According to a mean-field microkinetic model on optB88-vdW//rev-vdW-DF2 (worse than guessing on published processes), thermal atomic layer deposition of Ir by sequential exposure of Ir(211) to (η⁵-C₅H₅)Ir(C₂H₄)₂ and O3 (doses: 10 Pa for 2 s then 100 Pa for 10 s, with 5 s purges) (remark: this model missed its lab check; every site acts as a step edge in the model; the precursor already loosens a ligand as it lands; the model has no sink for the precursor's carbon, so any that stays limits growth; saturation is unsure, as dense layers rebuild the surface; no growth of Ir, with solid IrO2 favoured; that may be false, as this functional puts deposition too far uphill) has a net growth per cycle of iridium at a deposition temperature of 100 °C of 0.00 atoms/nm² and a net growth per cycle of iridium at a deposition temperature of 200 °C of 0.00 atoms/nm².